Computed values

Crystal; Space group; Functional; Average imaginary part of the interband relative permittivity (800–2500 nm)
Zn3Rh4Y; P4/mmm, tetragonal; r2SCAN meta-GGA; 29
AlGaNi4Hf2; P-3m1, trigonal; r2SCAN meta-GGA; 23
Al4Co3Fe; P4/mmm, tetragonal; r2SCAN meta-GGA; 28
BaPd2Sb2; I4/mmm; r2SCAN+rVV10; 17
BaAgN; C2/m; r2SCAN+rVV10; 17
TaV5Mo2; I4/mmm; r2SCAN meta-GGA; 36
VSrP; P4/nmm, tetragonal; r2SCAN+rVV10; 18
SnSc6Si2Se3; C2/m, monoclinic; r2SCAN meta-GGA; 18